cubic Sc2PtZn (Fm-3m)
functional: r²SCAN
reflectance at a wavelength of 450 nm: 30 %
reflectance at a wavelength of 550 nm: 28 %
reflectance at a wavelength of 633 nm: 45 %
reflectance at a wavelength of 650 nm: 49 %

tetragonal LaNiAuSn2 (P4/nmm)
functional: r²SCAN
reflectance at a wavelength of 450 nm: 43 %
reflectance at a wavelength of 550 nm: 51 %
reflectance at a wavelength of 633 nm: 50 %
reflectance at a wavelength of 650 nm: 51 %

rhombohedral Ti2Co3Ni (R-3m)
functional: r²SCAN
reflectance at a wavelength of 450 nm: 56 %
reflectance at a wavelength of 550 nm: 57 %
reflectance at a wavelength of 633 nm: 62 %
reflectance at a wavelength of 650 nm: 63 %

cubic LuPu2O4 (Fd-3m)
functional: r2SCAN+U
reflectance at a wavelength of 450 nm: 13 %
reflectance at a wavelength of 550 nm: 18 %
reflectance at a wavelength of 633 nm: 18 %
reflectance at a wavelength of 650 nm: 20 %